Simulation summary

rev-vdW-DF2//r2SCAN+rVV10 gives the reaction AlMe2(OiPr) → AlC4H10O* + CH3* (AlMe2(OiPr) = isopropoxodimethylaluminium) on a-SiO₂ slab with 4.1 surface OH per nm² (1.45 nm² supercell) (remark: not checked against measurements; one patch of a glass that a learned potential made; the slab has a lower form) a reaction energy before product desorption, relative to the separated reactants of -2.00 eV.
r2SCAN+rVV10//rev-vdW-DF2 predicts that HCOO* → CO₂* + H* on Mo(110) (remark: not checked against measurements) has a surface reaction energy ΔE, each adsorbate in its own cell of -0.16 eV.
RPBE//rev-vdW-DF2 gives the elementary step SiH₃SiH* → SiH₃* + SiH* on the Ru/Si-terminated (110) surface of RuSi in the CsCl structure type (remark: not checked against measurements; a bond is so stretched that an adsorbate may be little more than its pieces) a surface reaction energy ΔE, each adsorbate in its own cell of 0.08 eV.
rev-vdW-DF2 predicts that the surface reaction CH₂CH_ads → CH₂C_ads + H_ads on NiAl(110), Al/Ni termination (remark: not checked against measurements) has a surface reaction energy ΔE, each adsorbate in its own cell of -0.03 eV.
r2SCAN+rVV10 predicts that the reaction Si-H + HBr → Si-Br + H2 of one molecule with one Si-H bond in SiN:H (amorphous, H content 20 at.%, model Si₄₄N₆₂H₂₆) (3 typical bonds, averaged) (remark: this method missed its lab check on reaction energies; the glass is a bond-switching model; many such bonds gave no path) has a net reaction energy (zero at infinitely separated molecule and glass, byproduct evolved as free gas, exothermic negative) of 0.02 eV.
r2SCAN+rVV10//rev-vdW-DF2 gives the reaction Rh(CH2CHCHCH2)(Cp)* → Rh(cyclo[CCHCHCHCH])(CH2CHCHCH2)* + H* on Rh(211) (remark: this method puts whole depositions too far uphill; the slab's lower magnetic state isn't used) a surface reaction energy ΔE, each adsorbate in its own cell of -1.06 eV.
optB88-vdW//rev-vdW-DF2 predicts that the reaction H2* → 2 H* on Si-terminated tetragonal MoSi2(112) precovered with 14.5 O per nm² (surface cell area 1.24 nm²) (remark: not checked against measurements; the surface itself rearranges; the layer has a lower arrangement that the search missed; may include a further rebuilding of the surface) has a surface reaction energy ΔE, each adsorbate in its own cell of -1.24 eV.
optB88-vdW//rev-vdW-DF2 gives the reaction CH3NH* → CH3N* + H* on Si-terminated C54-TiSi2(111) (remark: not checked against measurements) a surface reaction energy ΔE, each adsorbate in its own cell of -0.09 eV.
r2SCAN+rVV10 predicts that the reaction AlMe2(OiPr) → AlC4H10O* + CH3* (AlMe2(OiPr) = isopropoxodimethylaluminium) at a full inhibitor layer of (dimethylamino)trimethylsilane (bound by SiMe3(NMe2) → SiC5H14N* + ½ H2; 2.0 per nm²) on W(110) (clean surface) (1.48 nm² supercell) (remark: not checked against measurements; other bonds change too) has a reaction energy before product desorption, relative to the separated reactants of -1.69 eV.
HSE06-D3(BJ)//r2SCAN+rVV10 with a CCSD(T) cluster correction gives the etch step (*Si)(*SiH)2SiCl + Cl(g) → (*SiH)2SiCl2 + *Si• (Cl• breaking the Si-Si back bond) on Si(110), with one H on each top Si atom (1.25 nm² cell) (remark: not checked against measurements; without the halogen atom's spin-orbit coupling) an energy of reaction, separated reactants to product of -1.51 eV.
optB88-vdW//rev-vdW-DF2 predicts that CH₃CH₂C* decomposition to CH₃CHC* + H* over Mo/N-terminated β-Mo₂N(001) (remark: not checked against measurements) has a surface reaction energy ΔE, each adsorbate in its own cell of -0.12 eV.
r2SCAN+rVV10 predicts that the reaction O-H* + Ru(EtCp)(NC4H4) → O-Ru(EtCp)* + pyrrole (Ru(EtCp)(NC4H4) = (ethylcyclopentadienyl)(pyrrolyl)ruthenium) on O-covered TiN(111) (1 ML O in the sites the next N layer would occupy), 1/3 of the O carrying H (0.93 nm² supercell) (remark: not checked against measurements) has an energy of the separated products relative to the separated reactants of -0.16 eV.